Calculated properties

scalar-relativistic MP2 gives an isolated pair of neutral B and Ta atoms (lowest electronic state found, relative to the separate atoms) (remark: not checked against measurements; lacks spin-orbit coupling, which matters here) a pair potential V(r) at r = 1.5 Å of 0.179 eV, a pair potential V(r) at r = 1.6 Å of -1.504 eV and a pair potential V(r) at r = 1.8 Å of -2.471 eV.

DD-RSH-CAM predicts that Ta on the Ce site (TaCe) in cubic CeO2 (remark: this charge state isn't settled) has a nearest-neighbour Ta–O distance, charge state +2 of 1.90 angstrom, an off-center distance of the Ta dopant, charge state +2 of 0.30 angstrom, a nearest-neighbour Ta–O distance, charge state +1 of 1.90 angstrom, an off-center distance of the Ta dopant, charge state +1 of 0.01 angstrom, a nearest-neighbour Ta–O distance, charge state 0 of 1.89 angstrom and an off-center distance of the Ta dopant, charge state 0 of 0.01 angstrom.

CCSD(T)//ωB97X-D3(BJ) gives the electron-attachment-induced fragmentation of vapor-phase WSCl2 into WSCl⁻ and neutral Cl (remark: not checked against measurements; a ground state's spin is unsure) a thermodynamic threshold energy at 0 K of 2.35 eV.

HISS gives hydrogen interstitial (H_i) in a-In-Ga-Zn-O with In:Ga:Zn = 3:2:1 (simulation cell of 174 atoms, sample ID 5, Fermi level at the conduction band bottom, energies vs. ½H2) (remark: a learned potential made the glass; not checked against measurements) a defect formation energy at the lowest-energy site, q = +1 of -0.55 eV and a minimum formation energy across sites in the -1 charge state, excluding non-hydride configurations at -1 of 0.53 eV.

DFT-LDA gives wurtzite Ga0.75Sc0.25N containing 8.33 at.% gadolinium relative to total cations (no applied stress, one SQS realization with cell contents Ga32Sc12Gd4N48) (remark: not checked against measurements) a static relative permittivity ε_r normal to c at constant strain of 11.33 and a κ_33 (static, fixed strain) of 14.50.

rev-vdW-DF2 gives the band of the Si-Cl stretch of Cl bonded to Si (mixed with the motion of the slab's own bonds; one mode per cell) at the reacting site after the step Si-H* + HfCl4 → Si-Cl* + HfHCl3 on Si(100)-(2×1), with one H on each dimer atom (1.2 nm² cell) (remark: the product may have lower forms) a harmonic vibrational frequency of 501 cm^-1.

r²SCAN on r²SCAN+rVV10 geometries predicts that an F atom (bonded to B, and to Ru of the surface; one of 2 alike) of intact adsorbed BF3 on clean RuAl(110) (coverage 1.00 × 10¹⁴ cm⁻²) has a F Bader charge (ground state) of -0.84 e, a Bader charge on core-ionised F, counting the hole's positive charge of -0.07 e and a core-hole-induced increase in the adsorbate's Bader electron count (overestimates CT) of 0.51.

scalar-relativistic ωB97M-V predicts that an isolated pair of neutral S and Ar atoms (lowest electronic state found, relative to the separate atoms) (remark: not checked against measurements) has a pair potential V(r) at r = 1.6 Å of 5.557 eV, a pair potential V(r) at r = 1.8 Å of 2.536 eV, a pair potential V(r) at r = 2 Å of 1.427 eV, a pair potential V(r) at r = 2.2 Å of 1.092 eV, a pair potential V(r) at r = 2.4 Å of 0.783 eV and a pair potential V(r) at r = 2.6 Å of 0.373 eV.

LAK on r²SCAN geometries gives an O atom (bonded to 2 In and 1 Zn; 3.01 Å from the defect) at an O vacancy holding one H (charge -1; as H on metal; the missing O was bonded to 2 In and 1 Ga; nearest metals Ga at 1.6 Å, In at 2.1 Å, In at 2.7 Å, Ga at 3.5 Å and Ga at 3.6 Å) in a-InGaZnO4 (cooling rate 270 K/ps) (remark: such values missed their lab check; a learned potential made the glass; it may ionize in a larger cell; metals trap two of the electrons, and in HSE06 such forms are almost never as stable as charge +1) a ¹⁷O quadrupole coupling constant (C_Q) of 5.17 MHz.

ωB97X-D3(BJ) predicts that the gas-phase conversion of Ir(CH2CHCH2)(CO)3 to Ir(SiH3)(CO)3 via silylation by SiH4 with release of CH3CHCH2 has an entropy of the singlet transition state for step 2 of 2 relative to the separated reactants at 298 K and 1 bar of -135.4 J/(mol K) and a ΔZPE‡ relative to separated reactants (singlet path, step 2 of 2) of 3.2 kJ mol⁻¹.

DFT (PBEsol) predicts that tetragonal (P42/nmc) ZrO2 with Ge on 6.25% of the cation sites (clamped to the polar phase's (111) plane at +2% biaxial strain, in its own lowest orientation, one quasi-random Zr30Ge2O64 cell) (remark: the same calculation in r2SCAN+rVV10 missed its lab check; the polar phase is strongly distorted; the tetragonal cell is distorted, and is tetragonal only on average) has a total energy relative to the ferroelectric orthorhombic (Pca2_1) film of -15.8 meV per formula unit.

ωB97M-V//ωB97X-D3(BJ) gives the gas-phase dissociation Se(OH)(OEt)⁻ → Se(OH)⁻ + OEt (remark: not checked against measurements; a structure keeps a stray imaginary mode) a reaction energy for dissociation at 0 K of 1.35 eV.

CCSD(T)//ωB97X-D3(BJ) predicts that ion-pair production in the gas phase (e + HfF2(OH)2 → HfF2(OH)⁺ + OH⁻ + e) (remark: not checked against measurements) has a thermodynamic threshold energy at 0 K of 11.44 eV.

optB88-vdW//rev-vdW-DF2 gives the reaction SiI2CH3* → SiICH3* + I* on Si-terminated TaSi2(10-12) (remark: not checked against measurements; the surface itself rearranges) a Δ_rE for separately adsorbed species of -0.41 eV.

a collision-limit estimate on ωB97M(2)//PBE0-D3(BJ) gives the gas-phase reaction BiMe2(SiH3) → BiMe2 + SiH3 (remark: not checked against measurements) a log10 of the upper-bound first-order rate constant (s⁻¹) in the high-pressure limit at 200 °C of -6.7, a log10 of the upper-bound first-order rate constant (s⁻¹) in the high-pressure limit at 300 °C of -2.4 and a log10 of the upper-bound first-order rate constant (s⁻¹) in the high-pressure limit at 400 °C of 0.6.

a mean-field microkinetic model on optB88-vdW//rev-vdW-DF2 (worse than guessing on published processes) gives thermal ALD of RhAl on Al/Rh-terminated RhAl(110) from RhCp(CO)2, then AlI3, then H2 (doses: 10 Pa for 2 s then 100 Pa for 10 s then 100 Pa for 10 s, with 5 s purges) (remark: this model missed its lab check; the model has no sink for the precursor's carbon, so any that stays limits growth; self-limited growth) a net GPC (Al, 200 °C) of 1.7 atoms/nm², a net GPC (Rh, 200 °C) of 1.8 atoms/nm², a net GPC (Al, 300 °C) of 4.0 atoms/nm², a net GPC (Rh, 300 °C) of 4.0 atoms/nm², a net GPC (Al, 400 °C) of 4.1 atoms/nm² and a net GPC (Rh, 400 °C) of 4.1 atoms/nm².

r²SCAN+rVV10 predicts that dichlorobis(cyclopentadienyl)hafnium adsorbed on a full inhibitor layer of aniline (bound by aniline → C6H6N* + ½ H2; 1.9 per nm²), less one molecule per cell, on bare Ru(0001) (1.57 nm² cell) has a closest Hf···Ru contact, Hf of the molecule to Ru of the surface of 3.10 angstrom, a closest Cl···Ru contact, Cl of the molecule to Ru of the surface of 2.43 angstrom, a vertical position of the precursor's Hf atom relative to the topmost non-hydrogen atom of the unperturbed layer, positive above of 0.8 angstrom and a net Bader charge on the adsorbed molecule of -0.22 e.

scalar-relativistic r²SCAN gives the isolated neutral Cl–Ni diatomic system (lowest electronic state found, head-on collision, vs. center-of-mass energy) (remark: not checked against measurements) a distance of closest approach at 1 eV of 1.518 angstrom, a distance of closest approach at 3 eV of 1.457 angstrom, a distance of closest approach at 10 eV of 1.321 angstrom, a distance of closest approach at 30 eV of 1.129 angstrom, a distance of closest approach at 100 eV of 0.883 angstrom and a distance of closest approach at 300 eV of 0.687 angstrom.

HSE06 hybrid DFT predicts that Ir on the Hf site (IrHf) in monoclinic HfO2 (net magnetization 1 μB (q = 0), 0 μB (q = -1)) (remark: such barriers missed their lab check, and real ones can be far lower) has a ΔE_b for electron capture, q = 0 (classical, from potential energy curves along the configuration coordinate) of 1.40 eV and a Marcus-theory energy barrier to electron capture, initial charge 0 of 1.46 eV.

CCSD(T)//PBE0-D3(BJ) gives the gas-phase reaction Cd(NEtMe)2 → CdH(NEtMe) + MeN=CHMe (remark: not checked against measurements) a single-step enthalpy barrier at 298 K of 168.9 kJ mol⁻¹.

r²SCAN+rVV10 predicts that wurtzite AlN co-doped with Ca (16.7% of cation sites) and Si (16.7% of cation sites) ((0001) film, -1% biaxial strain, one Al32Ca8Si8N48 SQS, single-domain) has a clamped-ion elastic constant C33 of 444 GPa.

PBE0-D3(BJ)//ωB97X-D3(BJ) gives the gas-phase dissociation Ir(MeCp)(C4H6) → Ir(C4H6) + MeCp (ligand: butadiene) (remark: not checked against measurements) a BDE at 0 K of 5.43 eV.

transition-state theory on rev-vdW-DF2//r²SCAN+rVV10 predicts that the reaction MoCl5 → MoCl4* + Cl* at a full inhibitor layer of ethanol (bound by EtOH + OH* → C2H5O* + H2O; 3.4 per nm²), less one molecule per cell, on amorphous MoO3 with 4.1 OH per nm² (a model of molybdenum's native oxide) (1.46 nm² cell, gas at 10 Pa) (remark: not checked against measurements; from a constrained structure, not a true saddle; one patch of a glass that a learned potential made; the top may be a constrained point on the way into the layer; with estimated vibrations) has a log10(k/s⁻¹) from the adsorbed state at 400 °C of 6.5.

r2SCAN meta-GGA gives an O atom (neighbours Ga at 1.92 Å (which has 5 O), Zn at 2.01 Å (4 O), In at 2.15 Å (6 O); 2.89 Å from the defect) at an O vacancy (charge +1; the missing O was bonded to 1 In, 1 Ga and 1 Zn; nearest metals In at 1.5 Å, Zn at 2.1 Å, Zn at 2.8 Å, Ga at 3.2 Å and Ga at 3.4 Å) in amorphous indium gallium zinc oxide with an atomic ratio of In:Ga:Zn = 4:2:3 (remark: not checked against measurements; a learned potential made the glass; this form is never the stable one in HSE06) an A_iso(¹⁷O) of -52.8 MHz, a smallest-magnitude principal value of the ¹⁷O hyperfine tensor of -42.9 MHz, a ¹⁷O hyperfine tensor eigenvalue of second-largest magnitude of -43.2 MHz and a largest-magnitude principal value of the ¹⁷O hyperfine tensor of -72.4 MHz.

PBE0-D3(BJ)/SMD//B3LYP-D4 with 12 explicit outer waters gives the aqueous complexation reaction [Ru(H2O)6]³⁺ + CH3O3S⁻ = [Ru(CH3O3S)(H2O)5]²⁺ + H2O (ligand, in any protonation state: methanesulfonate) (remark: the same calculation in ωB97M-V/SMD missed its lab check; the method's mean absolute error on like measurements is 2.2 log units) a base-10 logarithm of the binding constant K at 25 °C of 0.6.

ωB97M(2) with measured sublimation enthalpies and rev-vdW-DF2's formation energy of the solid gives the reaction 3 Rh(C2H4)2Cp(g) + 4 SiH3CH3(g) → Rh3Si4(s) + 3 CpH(g) + 8 C2H4(g) + 13/2 H2(g) (remark: the same calculation in ωB97M-V missed its lab check) a reaction enthalpy ΔH at T = 298 K of -0.62 eV.

r²SCAN-D4//ωB97X-D3(BJ) predicts that the gas-phase dissociative ionization e⁻ + BMe2(NH2) → BMe2⁺ + NH2 + 2 e⁻ (remark: not checked against measurements) has a thermodynamic threshold energy at 0 K of 11.60 eV.

r²SCAN+rVV10 predicts that the reaction Al(CH3)3(g) + NH2* → NH(Al(CH3)2)* + CH4(g) (exchange with a surface group; the two bonds swap partners) at a surface Ga atom on otherwise clean GaN(10-10) (a neighbouring N bears H, 1.32 nm² cell) has a q_Bader of the reacting N atom at the TS of -1.60 e, a q_Bader of the reacting H atom at the TS of 0.34 e, a q_Bader of the reacting Al atom at the TS of 2.42 e and a q_Bader of the reacting C atom at the TS of -0.55 e.

ωB97M-V/SMD//B3LYP-D4 with no outer waters predicts that aqueous [Ru(C6H5O3)(H2O)4]²⁺ (octahedral, doublet, ligand bound by 1 carbonyl O and 1 phenolic O; ligand, in any protonation state: maltolate) has a Wiberg bond order from Ru to the ligand's phenolic O of 0.66, a Wiberg bond order from Ru to the ligand's carbonyl O of 0.43, a lowest Ru–OH2 Wiberg bond index of 0.29 and a maximum Ru–OH₂ Wiberg bond index of 0.37.

optB88-vdW//rev-vdW-DF2 predicts that CH3CHCH2_ad → CH3CHCH_ad + H_ad on RhSi(011) (MnP-type, Si-terminated, axes b < a < c) (remark: not checked against measurements) has a Δ_rE for separately adsorbed species of 0.20 eV.

rev-vdW-DF2 on r²SCAN+rVV10 geometries gives single Na atom on freestanding pristine monolayer GaS (remark: not checked against measurements) an E_b for penetration through the sheet, from the landing site of 2.28 eV.

HSE06 hybrid DFT predicts that an interstitial Cr atom (Cr_i) in sinoite (Si2ON2) (remark: a lower state may be missing; this method missed its lab check on levels) has an emission bandwidth at room temperature for electron capture by a center of charge +2 of 0.78 eV.